Calculated properties

Crystal, Space group, Case, experimental value, Functional, Remark, Result
inverse Heusler Fe₂CoGe, -, -, -, PET-OMat-S (machine-learned potential), -, volume 11.7 Å³/atom
Sc2SiO5, I41/amd, -, -, PBEsol, -, bulk modulus B 173 GPa
cubic PdAlSn, F4̄3m, -, -, PET-OMAD-S (machine-learned potential), -, volume 19.3 Å³/atom
trigonal TiNbNi₂Zn₂, P3̄m1, +2% uniaxial strain along [1-100], -, r2SCAN, without LO-TO splitting, highest optical phonon frequency at Γ 320 cm-1
hexagonal MoSiB₄, P6/mmm, -, -, MACE-MPA-0 (machine-learned potential), without LO-TO splitting, highest optical phonon frequency at Γ 760 cm-1
fcc Al, -, -, "band gap = 0 eV (a metal, no gap)", HSEsol, -, calculated E_gap 0.00 eV
Cs2Ac2Se3S, Pm, -, -, r2SCAN, -, max. Γ phonon freq. (computed cell) 194.2 cm-1; mixing enthalpy with respect to R3̄m CsAcS₂ and R3̄m CsAcSe₂ 3.159 meV per atom
tetragonal IrIn₆, P4/mmm, -1% biaxial strain in the (001) plane, -, PBEsol, -, DOS near EF (about ±0.2 eV) 0.495 states/eV per atom; energy difference ΔE with respect to the unstrained lattice 0.768 meV per atom; direction-averaged in-plane stress σip (positive for tension) -0.546 GPa
orthorhombic Hf₆W₃PdAu₂, Cmmm, -, -, r2SCAN, -, volume 18.6 Å³/atom
CsBaCO3F, P-6m2, -, -, r2SCAN, -, volume 19.8 Å³/atom
BaIrAsO6, P312, -, -, PBEsol, without LO-TO splitting, highest optical phonon frequency at Γ 705 cm-1
orthorhombic La₂ScGe₂, Immm, -, -, PBEsol, -, polycrystalline longitudinal sound velocity 4.473 km s⁻¹; shear sound speed (polycrystalline) 2.601 km s⁻¹; Debye temperature from elastic wave velocities 292.4 K
triclinic SnGe₃O₄, P1, +2.25% biaxial strain in the (001) plane, -, HSE06, -, calculated E_gap 2.26 eV
MgFe2SiP, I4mm, -, -, SevenNet-l3i5 (machine-learned potential), -, E_form -0.50 eV per atom
α-Al₄SiC₄, -, "+2.25% uniaxial strain along [11-20], other dimensions held", -, PET-OMat-S (machine-learned potential), -, energy difference ΔE with respect to the unstrained lattice 5.820 meV per atom; uniaxial tensile stress (negative in compression) 7.114 GPa
rhombohedral K₂BaMo₂O₈, R3̄m, -2% uniaxial strain along [1-100], -, r2SCAN, -, lowest zone-centre optic mode frequency (negative when imaginary) -26.46 cm-1; one-third of the trace of the high-frequency dielectric tensor 2.956; n∞ (orientational average) 1.719